DFT results

InGaPSb in P3m1, (11$\bar{2}$0) face, 6.3 Å thick | DFT-PBEsol | electron affinity χ: 4.7 eV
Sn$_{3}$GeS$_{4}$Se$_{4}$ in P$\bar{3}$m1, neutral Kr interstitial (Kr$_{\mathrm{i}}$), calculated in a cell of 36 atoms | DFT-HSE06 | computed width of the largest electronic gap close to E$_{F}$: 1.101 eV | computed E$_{gap}$ (HOMO-LUMO): 1.101 eV